With r2SCAN on r2SCAN+rVV10 geometries, we obtain for the reaction Si-O + NH3 → Si-NH2 + H-O of one molecule with one Si-O bond in amorphous Si36O75H6 cell representing SiO2 with one OH per six silicon atoms (for one representative 1.61 Å Si–O bond, attacked Si coordinated by 4 O, leaving O by 2 Si, Si–O–Si angle 134°) (remark: not checked against measurements; the glass is a bond-switching model) an energy of the molecule beside the bond before it reacts (relative to the free gas and the empty glass) of -0.18 eV. With r2SCAN+rVV10, we obtain for RuCp2 adsorbed on bare θ-TaN(0001), ending in Ta (non-dissociative adsorption, θ = 1.12 nm⁻²) (remark: the program warned about an electronic state; partly dissociated, with a bond stretched by over 18%; the surface is metastable, as it has a lower form) a deformation energy of the surface of 0.38 eV, a deformation energy of the adsorbate of 8.44 eV, an interaction energy of the deformed adsorbate and surface of -13.36 eV and a nonlocal dispersion term of the adsorption energy of -1.18 eV. With rev-vdW-DF2, we obtain for the I adatom layer on the NiSi (010) facet with mixed nickel/silicon termination (axis convention b < a < c) (surface cell area 1.16 nm²) a work function (6.1 per nm²) of 4.90 eV, a mean Bader charge per adsorbate (6.1 per nm²) of -0.29 e, a work function (6.9 per nm²) of 4.93 eV, a mean Bader charge per adsorbate (6.9 per nm²) of -0.27 e, a work function (7.8 per nm²) of 4.92 eV and a mean Bader charge per adsorbate (7.8 per nm²) of -0.29 e. With rev-vdW-DF2, we obtain for a 6-atom Ru cluster on bare monoclinic ZrO2(-111) (unreacted with the surface) (remark: the same calculation in r2SCAN+rVV10 missed its lab check; the flat form isn't level) an energy of the heaped or upright form less the flat-lying form of -1.86 eV. With RPBE//r2SCAN+rVV10, we obtain for the reaction BH* → B* + H* (decomposition of an adsorbed fragment; the group's H moves to a surface Ge atom that is three or more bonds from its site) bridging neighbouring atoms of two dimers in one row (Ge and Ge) on Ge-terminated Si(001)-(2×1), clean apart from the reaction site, with Ge as the top atomic layer (2.36 nm² surface cell) (remark: r2SCAN+rVV10 missed its lab check on barriers; a lower path may exist; a spin crossing wasn't calculated; a state with two lone dangling bonds may have a lower, spin-polarized form; its electronic state is in doubt; the reference surface relaxed to a lower form; the surface rearranged as it relaxed) a reverse barrier of 0.97 eV. With r2SCAN+rVV10, we obtain for the band of the bend of OH bonded to Hf and Si (one mode per cell) at the reacting site after the step Hf-O-H* + ZrCl4 → Hf-O-ZrCl3* + HCl (earlier: HfCl4 binds at O-H and loses Cl as HCl, then H2O replaces the grafted group's Cl with OH, releasing HCl (three times)) on hydroxylated (101) face of α-cristobalite SiO2 with 4.9 OH nm⁻² present as single silanols (cell area 1.6 nm²) (remark: not checked against measurements; the product may have lower forms) an infrared intensity (per cell, field normal to the surface) of 130 km/mol. Calculations on CH3NCH2 adsorbed on the Al/Sc-terminated Al3Sc(111) surface with rev-vdW-DF2 (remark: this method missed its lab check on binding energies) yield a harmonic free energy of adsorption at 10 Pa (200 °C) of -0.70 eV, a harmonic free energy of adsorption at 10 Pa (300 °C) of -0.43 eV and a harmonic free energy of adsorption at 10 Pa (400 °C) of -0.16 eV. Calculations on gallium–oxygen bond rupture by the combined action of HF and H3O⁺ in water for the Ga(OH)2(H2O)–OSi(OH)3 cluster representing gallium silicate (3 additional explicit water molecules, 1 M preassociated etchant, incoming ligand binds to the metal first) with ωB97M-V/SMD//B3LYP-D4 (remark: this method missed its lab check; includes the metal's uptake of water; the metal may hold too few waters; forms with a further bridge, which can be much lower, were left out) yield a Gibbs energy of the product complex relative to the separated reactants (25 °C) of -33.5 kJ/mol. With DFT (PBEsol), we obtain for a lone Ir adatom on an Co-doped Ir(111) surface (1/4 of top-layer sites substituted) (remark: not checked against measurements; the added element's arrangement is assumed) a hopping diffusion barrier in the easiest direction of 0.506 eV. Calculations on (cyclopentadienyl)tris(dimethylamido)hafnium adsorbed on a full inhibitor layer of 1,2,4-triazole (bound by triazole → C2H3N3*; 3.8 per nm²) on Ru (0001), bare (cell footprint 1.57 nm², gas pressure set to 10 Pa) with transition-state theory on optB88-vdW//r2SCAN+rVV10 (remark: not checked against measurements; with estimated vibrations) yield a log10 of the equilibrium fractional coverage by the intact molecule, ignoring reactions (250 °C) of -5.6. With ωB97X-D3(BJ), we obtain for the product complex (PC) for the silylation Al(CH3)2Cl(g) + Si2H6(g) → Al(SiH3)(CH3)2(g) + SiH3Cl(g) (S = 0) a Al-Cl distance (bond that the reaction breaks) of 2.60 Å, a Al-Cl Mayer bond order (bond that the reaction breaks) of 0.28, a Si-Si distance (bond that the reaction breaks) of 3.71 Å, a Si-Si Mayer bond order (bond that the reaction breaks) of 0.03, a Al-Si distance (bond that the reaction forms) of 2.46 Å and a Al-Si Mayer bond order (bond that the reaction forms) of 0.87. Calculations on a Si atom (in C3H9Si; bonded to 3 C, and to Ge of the surface) of the adsorbed product of the step Ge-H* + SiMe3(NMe2) → Ge-SiMe3* + HNMe2 on 2×1-reconstructed Ge(100) slab with both atoms of every dimer singly H-terminated (surface coverage 0.78 nm⁻²) with HSE06 ΔSCF on r2SCAN+rVV10 geometries (remark: its lab check passed, but had no case like this; the product may have lower forms) yield a core-level Si 2p3/2 binding energy (from the vacuum level of the adsorbate-free surface, calibrated to one measured line) of 104.51 eV. With DFT (r2SCAN), we obtain for a Ga atom (neighbours O at 1.81, 1.85, 1.89 and 1.92 Å; nearest metal Ga at 3.08 Å; 2.67 Å from the defect) at interstitial H (charge +1; as a hydroxyl; nearest metals Ga at 2.5 Å, Ga at 2.6 Å, In at 2.7 Å, Ga at 2.7 Å and In at 2.9 Å) in amorphous oxide of In and Ga in the atomic ratio 1:2 (remark: such values missed their lab check; a learned potential made the glass; includes a lasting rearrangement of the glass) a quadrupole coupling C_Q of ⁷¹Ga of 14.8 MHz and a field-gradient asymmetry η of 0.52. Calculations on MoOI3(a) → MoI3(a) + O(a) on the Mo(110) facet with harmonic transition-state theory on r2SCAN+rVV10//rev-vdW-DF2 (remark: the same calculation in rev-vdW-DF2 missed its lab check on barriers; further bonds break past the saddle) yield a log10 of the forward rate constant in s⁻¹ (200 °C) of 11.9, a log10 of the forward rate constant in s⁻¹ (300 °C) of 12.0 and a log10 of the forward rate constant in s⁻¹ (400 °C) of 12.1. Calculations on tetrakis(dimethylamido)hafnium adsorbed on a full inhibitor layer of aniline (bound by aniline → C6H6N* + ½ H2; 2.0 per nm²), less one molecule per cell, on Co (0001), bare (1.47 nm² supercell) with r2SCAN+rVV10 (remark: it binds more strongly between the inhibitors) yield a shortest distance from the molecule's H to the surface's Co of 2.33 Å, a height of the precursor's Hf above the undisturbed layer's top heavy atom of 2.5 Å and a net Bader charge of the adsorbed molecule of -0.06 e. With DD-PBE0 + transition-state theory with r2SCAN prefactors, we obtain for O vacancy in amorphous In–Ga–Zn–O with a cation ratio In:Ga:Zn of 2:1:2 (161-atom supercell, sample 7) (remark: a learned potential made the glass; not checked against measurements; the highest saddle's energy is only estimated) an activation energy of the defect's diffusivity (charge +2, 100 to 400 °C) of 1.40 eV and a log10 of the diffusivity's Arrhenius prefactor in cm²/s (charge +2, 100 to 400 °C) of -0.5.